Simulation summary

Q: What does DFT-r2SCAN give for an O atom (bonded to 1 In, 1 Ga and 2 Zn; 2.97 Å from the defect) at interstitial H (charge +1; as a hydroxyl; nearest metals Zn at 2.3 Å, In at 2.6 Å, Ga at 2.8 Å, Zn at 2.9 Å and Ga at 2.9 Å) in In-Ga-Zn oxide (amorphous, 1:3:2 metal atomic ratio) (remark: not checked against measurements; a learned potential made the glass; includes a lasting rearrangement of the glass; without the cell's charged background, about 0.2 eV higher per unit of positive charge; with the core hole its sign may differ)?
A: The initial-state O 1s binding-energy shift (relative to its element's mean in the defect-free film) is -0.14 eV and the initial-state O 1s binding-energy shift (relative to the same atom without the defect) is -0.41 eV.

Task: estimate the rev-vdW-DF2 result for the band of the symmetric C-H stretch of CH3 bonded to Si (3 modes per cell) at the reacting site before the step O-SiMe3* + Si2Cl6 → O-Si(SiCl3)Cl2* + SiMe3Cl (earlier: SiMe3(NMe2) binds at O-H and loses NMe2 as HNMe2; SiCl3 = trichlorosilyl) on alpha-cristobalite SiO2 (101) surface carrying 4.9 × 10¹⁴ single silanols/cm² (lateral cell size 1.6 nm²).
Answer: mean length of the stretching bonds 1.103 Å

Task: estimate the r²SCAN ΔSCF on r²SCAN+rVV10 geometries result for an O atom (in C4H10O2Sb; bonded to C and Sb; one of 2 alike) of the adsorbed product of the step N-H* + Sb(OEt)3 → N-Sb(OEt)2* + EtOH on β-Si3N4(0001) with 6.0 NH2 and 6.0 NH per nm² (coverage 0.67 per nm²) (remark: its lab check passed, but had no case like this; the product may have lower forms; less sure, as electrons probably drifted into a level that the hole pulls down).
Answer: core-level O 1s binding energy (from the vacuum level of the adsorbate-free surface, calibrated to one measured line) 535.31 eV

Q: What does DFT-HSE06 give for H interstitial near the interface of SiO2 and Si0.75Ge0.25(110) strained to Si (d = 0.3 Å from interface 1 into Si0.75Ge0.25, q = +1: 2 Si neighbours, q = -1: 1 Si neighbours) (remark: one site in one model; this method missed its lab check)?
A: The transition level above valence band of Si0.75Ge0.25 (+1/-1) is 0.52 eV, the transition level below conduction band of Si0.75Ge0.25 (+1/-1) is 0.37 eV, the transition level above valence band of amorphous SiO2 (+1/-1) is 4.33 eV and the transition level below conduction band of amorphous SiO2 (+1/-1) is 3.14 eV.

Task: estimate the r²SCAN+rVV10 result for an isolated Sb adatom on F-covered Si(111) (F bound 1:1 to the top-layer Si atoms) (remark: not checked against measurements; an idealized termination; one such structure, met by chance).
Answer: adsorption energy from the free atom, once it has entered or rearranged the surface -0.87 eV

Task: estimate the RPBE//rev-vdW-DF2 result for the reaction AlH3Cl* → AlH3* + Cl* on Al/Cu-terminated θ-CuAl2(101) (remark: this method puts whole depositions too far uphill).
Answer: reaction energy (each species adsorbed separately) -0.20 eV

Q: What does HSE06 ΔSCF on r²SCAN+rVV10 geometries give for a surface O atom (bonded to O and 5 La; 3.5 Å below the adsorbate-free surface's top heavy atom) beside reacted ClF3 (split into ClF2 (on La) and F (on La)) on hydroxyl-terminated hexagonal La2O3(0001) with a surface OH density of 10.0 nm⁻² (adsorbed at an areal density of 0.83/nm²) (remark: its lab check passed, but had no case like this; one of several forms of this termination; the surface is metastable, as it has a lower form; other products may be lower; a little less sure, as it converged slowly)?
A: The core-level O 1s binding energy (from the vacuum level of the adsorbate-free surface, calibrated to one measured line) is 535.16 eV.

Q: What does r²SCAN+rVV10 give for F-adsorbed Rh(111) (θ = 4.0 F/nm², initially adsorbate-free surface) (lateral cell area of 0.75 nm²) (remark: from a provisional projection; r2SCAN+rVV10's magnetism here may be an artefact)?
A: The mean F-Rh ICOHP (added F bonded to 3 Rh, in an fcc hollow) is -1.34 eV and the mean F-Rh bond order ICOBI (added F bonded to 3 Rh, in an fcc hollow) is 0.16.

Task: estimate the LAK on r²SCAN geometries result for an O atom (bonded to 2 In and 2 Ga; 3.27 Å from the defect) at an O vacancy (charge +2; the missing O was bonded to 1 In, 2 Ga and 1 Zn; nearest metals Zn at 2.2 Å, Ga at 2.3 Å, Ga at 2.4 Å, In at 2.5 Å and Zn at 3.4 Å) in In-Ga-Zn oxide (amorphous, 3:1:2 metal atomic ratio) (remark: such values missed their lab check; a learned potential made the glass).
Answer: quadrupole coupling C_Q of ¹⁷O 2.94 MHz

Q: What does DD-PBE0 on HSE06 geometries give for the carbon-tungsten pair (C_O–W_Hf) in monoclinic HfO2 (charge -1, spin 1/2, on the O site with 4 Hf at a mean 2.20 Å, about C1 symmetry, nucleus: Hf with 7 O at 2.04 to 2.27 Å, 3.43 Å from the atom with the most spin)?
A: The net spin on the atom (in its Voronoi cell) is 0.003 electrons.

Q: What does r²SCAN with semicore states give for an O atom (bonded to 1 In and 2 Ga at 1.83 to 2.18 Å) in In-Ga-Zn oxide (amorphous, 1:4:1 metal atomic ratio) (quenched, defect-free, sample ID 6) (remark: such values missed their lab check; a learned potential made the glass)?
A: The quadrupole coupling C_Q of ¹⁷O is -4.84 MHz.

Q: What does rev-vdW-DF2 give for an ordered monolayer of the carboxylic acid C7HF5O2 (R-COOH → RCOO* + ½ H2, R = pentafluorophenyl) on clean Cu(100) (3.94 molecules per square nanometre, with 2 in the computational cell) (remark: this kind of calculation missed its lab check; such tilts were far too large)?
A: The mean tilt of the tails from the surface normal is 11 degrees.

Task: estimate the B3LYP-D4/C-PCM with 12 explicit outer waters result for [InI2(H2O)4]+ (solvent: water) (geometry: octahedral, multiplicity: 1).
Answer: mean bond length from In to I 2.844 Å, mean bond length from In to water 2.258 Å, number of hydrogen bonds donated to the outer waters 8 and number of hydrogen bonds accepted from the outer waters 2

Q: What does LAK on r²SCAN geometries give for a Ga atom (bonded to 5 O; 3.97 Å from the defect) at an O vacancy (charge 0; the missing O was bonded to 2 In and 2 Ga; nearest metals Ga at 1.6 Å, In at 2.0 Å, In at 2.2 Å, Ga at 2.2 Å and Zn at 3.5 Å) in In-Ga-Zn oxide (amorphous, 2:3:1 metal atomic ratio) (remark: such values missed their lab check; a learned potential made the glass)?
A: The quadrupole coupling C_Q of ⁷¹Ga is 17.8 MHz.

Q: What does HSE06 ΔSCF on r²SCAN geometries give for the phosphorus-vacancy pair (P_Si–V_Zr) in O4SiZr (I4_1/amd) (charge -1, atom: O with 1 O at 1.49 Å and 1 Si at 1.70 Å, 1.9 Å from the defect) (remark: such values missed their lab check)?
A: The core-level O 1s binding-energy shift (relative to the perfect crystal) is 1.98 eV.

Task: estimate the PBEsol ΔSCF on r²SCAN geometries result for the carbon-zirconium pair (C_Al–Zr_Al) in α-Al2O3 (R-3c) (charge +2, atom: Zr with 6 O at 2.03 to 2.07 Å, part of the defect) (remark: such values missed their lab check, which had only other elements).
Answer: core-level Zr 3d binding-energy shift (relative to Zr on Al's site at charge +1) -0.40 eV